Computed values

At the a mean-field microkinetic model on r2SCAN+rVV10//rev-vdW-DF2 (worse than guessing on published processes) level, the Ru(CH2CHCHCH2)(PhEt)/purge/HCHO/purge sequence for thermal Ru ALD on Ru(0001) (doses: 10 Pa for 2 s then 100 Pa for 10 s, with 5 s purges, PhEt: ethylbenzene) (remark: this model missed its lab check; the precursor already loosens a ligand as it lands; the model has no sink for the precursor's carbon, so any that stays limits growth; no growth of Ru, with solid C favoured; that may be false, as this functional puts deposition too far uphill) shows a net Ru growth per cycle (100 °C) of 0.00 atoms/nm², a net Ru growth per cycle (200 °C) of 0.00 atoms/nm², a net Ru growth per cycle (300 °C) of 0.00 atoms/nm² and a net Ru growth per cycle (400 °C) of 0.0068 atoms/nm². According to a mean-field microkinetic model on optB88-vdW//rev-vdW-DF2 (worse than guessing on published processes), thermal ALD of RuSi on Ru/Si-terminated CsCl-type RuSi(110) from Ru(EtCp)2, then SiHCl3, then H2 (doses: 10 Pa for 2 s then 100 Pa for 10 s then 100 Pa for 10 s, with 5 s purges) (remark: this model missed its lab check; growth from the precursor alone may be false; the model has no sink for the precursor's carbon, so any that stays limits growth; some by-products' volatility is assumed; no growth of RuSi; that may be false, as this functional puts deposition too far uphill) has a net Ru growth per cycle (100 °C) of 0.00 atoms/nm² and a net Si growth per cycle (100 °C) of 0.00 atoms/nm².